Crystal	Space group	Case	Theory	ΔE_sub [eV]
Cd3SSe2	P-3m1	In substitutional on Cd (next to 6 Se), 1 in every 12 substituted	PBE+D3(BJ)	-0.3
TiSnS3Se	P3m1	Sb substitutional on S (site 1 of 3), biaxial ε_∥ = +1.6% on (0001), doping level 1/12	PBE+D3(BJ)	2.0